DFT results

1. splitting of the Si–N linkage of Si(NHSiH₃)(OSiH₃)(OH)-NHSiH₃ (a molecular model of silicon oxynitride) by HF acting with the H₃O⁺ cation in aqueous media, explicit solvation by 3 extra waters, 1 molar etchant in preassociated form, associative channel: r2SCAN-D4/SMD//B3LYP-D4 (remark: this method missed its lab check; the change with temperature is unreliable; ωB97M-V's Si-N barriers are far below those from measured etch rates) lg(k/s⁻¹) per bond from Eyring theory at 80 °C and c(preassociated etchant) = 1 mol/L 6.9
2. oxidation of the Si-Si bond in the silicon cluster model Si(SiH₃)₂(OH)-SiH₃ by HOCl in aqueous solution, etchant conc. 1 M, single-step oxidation, 3 added explicit H₂O: r2SCAN-D4/SMD//B3LYP-D4 (remark: this method missed its lab check; the change with temperature is unreliable) decadic logarithm of the Eyring–Polanyi rate per bond in s⁻¹ at 80 °C with etchant at 1 mol dm⁻³ 3.5
3. Si-O bond breaking by H2O in the water-solvated Si(OH)₃-OSi(OH)₃ cluster model of SiO₂, 1 further explicit water, in pure water, associative path: LC-ωPBE-D3(BJ)/SMD//B3LYP-D4 (remark: this method missed its lab check; the change with temperature is unreliable) log10 of the per-bond transition state theory rate in s⁻¹ at 80 °C in pure H2O -4.7, log10 of the per-bond transition state theory rate in s⁻¹ at 160 °C in pure H2O -3.3
4. aqueous cleavage of the Si-O bond of SiF3-OGe(OH)3 (a cluster model of SiGe's oxide) by water (helped by H3PO4), 3 additional explicit H₂O, etchant at 1 mol L⁻¹, associative reaction path: r2SCAN-D4/SMD//B3LYP-D4 (remark: this method missed its lab check; the change with temperature is unreliable) decadic logarithm of the Eyring–Polanyi rate per bond in s⁻¹ at 80 °C with etchant at 1 mol dm⁻³ 5.7, decadic logarithm of the Eyring–Polanyi rate per bond in s⁻¹ at 160 °C with etchant at 1 mol dm⁻³ 4.8
5. Si–C bond hydrolysis of the low-k SiCOH model cluster SiF₃-CH₃ in liquid water, model with 4 extra explicit waters, reacting associatively in pure water: DLPNO-CCSD(T)/CBS//B3LYP-D4 plus ωB97M-V/SMD solvation (remark: this method missed its lab check; the change with temperature is unreliable) log10 of the per-bond transition state theory rate in s⁻¹ at 80 °C in pure H2O -13.2, log10 of the per-bond transition state theory rate in s⁻¹ at 160 °C in pure H2O -10.1
6. Ge–O bond cleavage in Ge(OH)F₂-OGe(OH)₃ (a cluster model of GeO₂) by HF in aqueous solution, 3 additional explicit H₂O, etchant at 1 mol L⁻¹, associative reaction path: PBE0-D3(BJ)/SMD//B3LYP-D4 (remark: this method missed its lab check; the change with temperature is unreliable) decadic logarithm of the Eyring–Polanyi rate per bond in s⁻¹ at 80 °C with etchant at 1 mol dm⁻³ 7.3
7. the aqueous oxidation of the Ge-Si bond of Ge(OH)3-SiH3 (a cluster model of SiGe) by peracetic acid, 3 further explicit waters, etchant at 1 mol/L, multistep oxidation: r2SCAN-D4/SMD//B3LYP-D4 (remark: this method missed its lab check; the change with temperature is unreliable; ωB97M-V's barriers for Ge and SiGe are far above those from measured etch rates) decadic logarithm of the Eyring–Polanyi rate per bond in s⁻¹ at 80 °C with etchant at 1 mol dm⁻³ 2.0
8. the aqueous cleavage of the Si-Si bond of SiH2(OH)-SiH2SiH3 (a cluster model of silicon) by F⁻, 3 further explicit waters, etchant at 1 mol/L, associative path: DLPNO-CCSD(T)/CBS//B3LYP-D4 plus ωB97M-V/SMD solvation (remark: this method missed its lab check; the change with temperature is unreliable) decadic logarithm of the Eyring–Polanyi rate per bond in s⁻¹ at 80 °C with etchant at 1 mol dm⁻³ 3.3
9. Zr–O bond cleavage in Zr(OH)₃-OZr(OH)₃ (a cluster model of ZrO₂) by HCl in aqueous solution, via initial addition of the incoming ligand to the metal, 1 M etchant as a preformed complex, 3 added explicit waters: r2SCAN-D4/SMD//B3LYP-D4 (remark: this method missed its lab check; the change with temperature is unreliable; the metal has fewer neighbors than in many solids, so may react far more easily than its film; the metal may hold too few waters; ωB97M-V's barriers on metals are below measured ones; forms with a further bridge, which can be much lower, were left out) lg(k/s⁻¹) per bond from Eyring theory at 80 °C and c(preassociated etchant) = 1 mol/L 6.2
10. Ge-H hydrolysis of GeH(GeH₃)₂-H by H2O (Ge cluster model, aqueous), no further explicit waters, etchant at 1 mol/L, direct path with no adduct: ωB97M-V/C-PCM//B3LYP-D4 (remark: this method missed its lab check; the change with temperature is unreliable; ωB97M-V's barriers for Ge and SiGe are far above those from measured etch rates) log10 of the per-bond transition state theory rate in s⁻¹ at 80 °C in pure H2O -19.3, log10 of the per-bond transition state theory rate in s⁻¹ at 160 °C in pure H2O -14.2
11. Hf–O bond cleavage in Hf(OH)₃-OHf(OH)₃ (a cluster model of HfO₂) by HF in aqueous solution, 3 added explicit waters, c(etchant) = 1 mol/L, via initial addition of the new group to the metal: ωB97M-V/C-PCM//B3LYP-D4 (remark: this method missed its lab check; the change with temperature is unreliable; the metal has fewer neighbors than in many solids, so may react far more easily than its film; the metal may hold too few waters; ωB97M-V's barriers on metals are below measured ones; forms with a further bridge, which can be much lower, were left out) decadic logarithm of the Eyring–Polanyi rate per bond in s⁻¹ at 80 °C with etchant at 1 mol dm⁻³ 2.4
12. oxidation of the Si-Si bond in the silicon cluster model Si(SiH₃)₂(OH)-SiH₃ by H₂SO₅ in aqueous solution, microsolvated by 3 additional waters, 1 M etchant with its components preassociated, oxidation via a stepwise route: r2SCAN-D4/SMD//B3LYP-D4 (remark: this method missed its lab check; the change with temperature is unreliable) lg(k/s⁻¹) per bond from Eyring theory at 80 °C and c(preassociated etchant) = 1 mol/L 1.0, lg(k/s⁻¹) per bond from Eyring theory at 130 °C and c(preassociated etchant) = 1 mol/L 1.3
13. the aqueous cleavage of the Si-Si bond of Si(SiH3)2(OH)-SiH3 (a cluster model of silicon) by water (helped by HF), 3 further explicit waters, etchant at 1 mol/L, associative path: PBE0-D3(BJ)/SMD//B3LYP-D4 (remark: this method missed its lab check; the change with temperature is unreliable) decadic logarithm of the Eyring–Polanyi rate per bond in s⁻¹ at 80 °C with etchant at 1 mol dm⁻³ -7.6
14. Si-O bond breaking by H2O in the water-solvated Si(OSiH₃)₂F-OSiH₃ cluster model of SiO₂, model with 3 extra explicit waters, reacting associatively in pure water: ωB97M-V/C-PCM//B3LYP-D4 (remark: this method missed its lab check; the change with temperature is unreliable) log10 of the per-bond transition state theory rate in s⁻¹ at 80 °C in pure H2O -0.2, log10 of the per-bond transition state theory rate in s⁻¹ at 160 °C in pure H2O 0.3
15. the aqueous cleavage of the Si-O bond of Si(OH)2-O in the ring Si(OH)2O(SiH2O) (a cluster model of strained SiO2) by H3PO4, 3 further explicit waters, etchant at 1 mol/L, associative path: r2SCAN-D4/SMD//B3LYP-D4 (remark: this method missed its lab check; the change with temperature is unreliable) decadic logarithm of the Eyring–Polanyi rate per bond in s⁻¹ at 80 °C with etchant at 1 mol dm⁻³ 8.6, decadic logarithm of the Eyring–Polanyi rate per bond in s⁻¹ at 160 °C with etchant at 1 mol dm⁻³ 7.4
16. aqueous Si–N cleavage of the Si(NHSiH₃)₂(NH₂)-NH₂ cluster model of SiN_x with water as the reactant and H₃PO₄ as the promoter, 3 additional explicit H₂O, etchant at 1 mol L⁻¹, associative reaction path: PBE0-D3(BJ)/SMD//B3LYP-D4 (remark: this method missed its lab check; the change with temperature is unreliable; ωB97M-V's Si-N barriers are far below those from measured etch rates) decadic logarithm of the Eyring–Polanyi rate per bond in s⁻¹ at 80 °C with etchant at 1 mol dm⁻³ 2.6, decadic logarithm of the Eyring–Polanyi rate per bond in s⁻¹ at 160 °C with etchant at 1 mol dm⁻³ 4.7
17. Ga–P bond cleavage in Ga(OH)₂(H₂O)-PH₂ (a cluster model of GaP) by HF in aqueous solution, 6 added explicit waters, c(etchant) = 1 mol/L, via initial addition of the new group to the metal: r2SCAN-D4/SMD//B3LYP-D4 (remark: this method missed its lab check; the change with temperature is unreliable; the metal has fewer neighbors than in many solids, so may react far more easily than its film; the metal may hold too few waters; ωB97M-V's barriers on metals are below measured ones) decadic logarithm of the Eyring–Polanyi rate per bond in s⁻¹ at 80 °C with etchant at 1 mol dm⁻³ 4.2
18. the aqueous cleavage of the Ga-O bond of Ga(OH)2(H2O)-OZn(OH)(H2O)2 (a cluster model of an oxide of In, Ga, Zn or Sn, such as IGZO or ITO) by HCl, 3 further explicit waters, etchant at 1 mol/L, its parts already together, a path on which the metal first binds the new group: r2SCAN-D4/SMD//B3LYP-D4 (remark: this method missed its lab check; the change with temperature is unreliable; the metal has fewer neighbors than in many solids, so may react far more easily than its film; the metal may hold too few waters; ωB97M-V's barriers on metals are below measured ones; forms with a further bridge, which can be much lower, were left out) lg(k/s⁻¹) per bond from Eyring theory at 80 °C and c(preassociated etchant) = 1 mol/L 7.4
19. aqueous-phase, H₂PO₄⁻-mediated Si–N hydrolysis of the SiN_x cluster model Si(NH₂)₂(OH)-NHSiH₃, 3 additional explicit H₂O, etchant at 1 mol L⁻¹, associative reaction path: LC-ωPBE-D3(BJ)/SMD//B3LYP-D4 (remark: this method missed its lab check; the change with temperature is unreliable; probably overstates the barrier, as another protonated group would leave first; ωB97M-V's Si-N barriers are far below those from measured etch rates) decadic logarithm of the Eyring–Polanyi rate per bond in s⁻¹ at 80 °C with etchant at 1 mol dm⁻³ 5.1, decadic logarithm of the Eyring–Polanyi rate per bond in s⁻¹ at 160 °C with etchant at 1 mol dm⁻³ 6.4
20. aqueous oxidation of the Ge-Si bond of GeH-Si at a corner of a ten-atom cage cut from silicon and capped with H, as on a (111) face, with Si elsewhere (a cluster model of SiGe) by peracetic acid, microsolvated by 3 additional H2O, c(etchant) = 1 mol/L, oxidation in multiple steps: r2SCAN-D4/SMD//B3LYP-D4 (remark: this method missed its lab check; the change with temperature is unreliable; ωB97M-V's barriers for Ge and SiGe are far above those from measured etch rates) decadic logarithm of the Eyring–Polanyi rate per bond in s⁻¹ at 80 °C with etchant at 1 mol dm⁻³ -1.1
21. aqueous SiCl₃-Cl + F⁻ reaction (Si–Cl scission), 3 additional explicit H₂O, etchant at 1 mol L⁻¹, associative reaction path: DLPNO-CCSD(T)/CBS//B3LYP-D4 plus ωB97M-V/SMD solvation (remark: this method missed its lab check; the change with temperature is unreliable; rough, as its top isn't a saddle) decadic logarithm of the Eyring–Polanyi rate per bond in s⁻¹ at 80 °C with etchant at 1 mol dm⁻³ 4.9
22. the aqueous cleavage of the Si-Si bond of SiH2(OH)-Si(SiH3)(GeH3)2 (a cluster model of SiGe) by HF, 3 further explicit waters, etchant at 1 mol/L, associative path: r2SCAN-D4/SMD//B3LYP-D4 (remark: this method missed its lab check; the change with temperature is unreliable) decadic logarithm of the Eyring–Polanyi rate per bond in s⁻¹ at 80 °C with etchant at 1 mol dm⁻³ 2.1
23. scission of the Si-N bond of Si(NHSiH₃)F₂-NHSiH₃ (a Si3N4 model cluster) by HF₂⁻ in aqueous solution, 3 additional explicit H₂O, etchant at 1 mol L⁻¹, associative reaction path: r2SCAN-D4/SMD//B3LYP-D4 (remark: this method missed its lab check; the change with temperature is unreliable; ωB97M-V's Si-N barriers are far below those from measured etch rates) decadic logarithm of the Eyring–Polanyi rate per bond in s⁻¹ at 80 °C with etchant at 1 mol dm⁻³ 7.6
24. the aqueous cleavage of the Ge-O bond of Ge(OH)2F-OSiH3 (a cluster model of SiGe's oxide) by H2O2 (keeping its O-O bond), 3 further explicit waters, etchant at 1 mol/L, associative path: LC-ωPBE-D3(BJ)/SMD//B3LYP-D4 (remark: this method missed its lab check; the change with temperature is unreliable) decadic logarithm of the Eyring–Polanyi rate per bond in s⁻¹ at 80 °C with etchant at 1 mol dm⁻³ 2.6